Crystal	Symmetry	System	Method	Formation enthalpy [eV/atom]
CdZnC2N4	P-3m1	3 + 3 superlattice	rVV10	-0.03